When a Cu dopant on a Hf site (CuHf) in ordered Hf<sub>0.5</sub>Zr<sub>0.5</sub>O<sub>2</sub> in No. 7 (polar orthorhombic phase, Hf and Zr in alternate (001) planes, charge 0, spin 3/2, about C1 symmetry, nucleus: Cu with 6 O at 1.96 to 2.17 Å, part of the defect and with the most spin) is calculated with HSE06 hybrid DFT (remark: transition-metal guests' couplings missed their lab check; a lower, rearranged state exists; much of the isotropic part may be the PAW potential's error; the orbital term is left out, and may be large), the isotropic ⁶³Cu hyperfine coupling a is -210 MHz.
When an O atom (bonded to 1 In and 2 Zn; to 1 In and 3 Zn without the defect; 3.51 Å from the defect) at interstitial H (charge +1; as a hydroxyl; nearest metals Zn at 2.5 Å, In at 2.6 Å, Ga at 2.7 Å, In at 2.8 Å and Zn at 2.9 Å) in amorphous In-Ga-Zn oxide (In:Ga:Zn = 1:1:4) is calculated with r2SCAN meta-GGA (remark: not checked against measurements; a learned potential made the glass; without the cell's charged background, about 0.2 eV higher per unit of positive charge; with the core hole its sign may differ), the initial-state O 1s binding-energy shift (relative to its element's mean in the defect-free film) is -0.61 eV and the initial-state O 1s binding-energy shift (relative to the same atom without the defect) is -0.85 eV.
When the reaction HMe-amd* → Me-amd* + H* on Rh(111) (HMe-amd: N,N'-dimethylacetamidine, Me-amd: N,N'-dimethylacetamidinate) is calculated with RPBE//rev-vdW-DF2 (remark: not checked against measurements), the reaction energy (each species adsorbed separately) is -0.35 eV.
When a 2-atom Al nanocluster on the Si(100)-(2×1) surface whose dimer atoms are each terminated by one H (lowest form found, including any reaction with the surface) is calculated with HSE06+D3(BJ)//r²SCAN+rVV10 (remark: the same calculation in r2SCAN+rVV10 missed its lab check; it reacts with the surface, and a lower structure may well be missing), the binding energy per atom against isolated adatoms (positive if bound) is 0.76 eV and the binding energy per atom against free atoms (positive if bound) is 2.08 eV.
When a Zn atom (bonded to 4 O at 1.86 to 2.10 Å) in amorphous In-Ga-Zn oxide (In:Ga:Zn = 5:1:3) (defect-free, quenched sample 4) is calculated with r2SCAN meta-GGA (remark: such values missed their lab check; a learned potential made the glass), the quadrupole coupling C_Q of ⁶⁷Zn is -28.2 MHz and the field-gradient asymmetry η is 0.17.
When the gas-phase reaction Mo(NEtMe)5 → Mo(NEtMe)4 + NEtMe is calculated with a collision-limit estimate on r²SCAN-D4//PBE0-D3(BJ) (remark: not checked against measurements), the log10 of an upper bound on the high-pressure rate constant in s⁻¹ (200 °C) is 6.0, the log10 of an upper bound on the high-pressure rate constant in s⁻¹ (300 °C) is 8.4 and the log10 of an upper bound on the high-pressure rate constant in s⁻¹ (400 °C) is 10.1.
When O_i in a-In-Ga-Zn-O (In:Ga:Zn = 1:2:1) (at a site where it rests at charge 0 as a peroxide ion, with O bonded to In at 2.14 Å, In at 2.20 Å, and O bonded to Zn at 2.01 Å, Zn at 2.21 Å, In at 2.25 Å, Fermi level at the conduction band minimum, against ½O2) is calculated with r2SCAN meta-GGA (remark: a learned potential made the glass; not checked against measurements, and a related check on crystals missed; one site in one model), the formation energy (charge 0) is 0.56 eV and the formation energy (charge -2) is -0.83 eV.
When SiC (carborundum) in No. 186 (4H polytype, in shear on (0001) along [2-1-10], other stresses relaxed) is calculated with r2SCAN meta-GGA, the true shear stress (at 1.4% shear strain) is 2.42 GPa, the true shear stress (at 3.5% shear strain) is 6.02 GPa, the true shear stress (at 7% shear strain) is 11.8 GPa, the true shear stress (at 10.5% shear strain) is 17.3 GPa, the true shear stress (at 14% shear strain) is 22.2 GPa and the true shear stress (at 17.5% shear strain) is 26.4 GPa.